The etch step *Ge + *OH + HBr(g) → *Ge-Br + H2O(g) (HBr turning OH into H2O; once the site has reacted with 1 HBr) on bare rutile GeO2(110) (1.07 nm² cell) was studied in r2SCAN+rVV10 (remark: sensitive to the slab's thickness), where its Ge-Br distance at the transition state (a bond that the reaction forms) equals 2.65 Å, its O-H distance at the transition state (a bond that the reaction forms) equals 1.41 Å, its scissile Br–H bond length in the transition structure equals 1.59 Å, its O-Ge bond length at the saddle point, shorter of two broken bonds equals 2.03 Å, its transition-state O-Ge bond length, longer of the two bonds broken equals 2.03 Å and its lower limit on the imaginary-mode frequency ν_i at the saddle point equals 284 cm-1.